| Compound | Space group | System | Functional | Result |
|---|---|---|---|---|
| Ba2SnZrO6 | P4/mmm | - | SevenNet-0 (machine-learned potential) | G_Hill 85.18 GPa; E_Hill 213.7 GPa; elastic constant C11 265.1 GPa; elastic constant C12 80.23 GPa; elastic constant C13 85.77 GPa; elastic constant C33 273.1 GPa |
| Sr2Fe2OS2F2 | I4/mmm | no spin | LAK | density of states within about 0.2 eV of the Fermi energy 0.322 states/eV per atom |